Simulation summary

- α-cristobalite SiO<sub>2</sub>(101) surface with 4.9 NH<sub>2</sub> groups per nm², etch step (*O)3SiF + HF(g) → (*O)2SiF2 + *OH (HF breaking the Si-O back bond), lateral cell size: 1.63 nm²: r²SCAN+rVV10 (remark: the surface is metastable, as it has a lower form; charges from the smooth valence density) transition-state Bader charge q of the reacting oxygen atom -1.57 e, transition-state Bader charge q of the reacting silicon atom 3.27 e, transition-state Bader charge q of the reacting fluorine atom -0.80 e, transition-state Bader charge q of the reacting hydrogen atom 0.69 e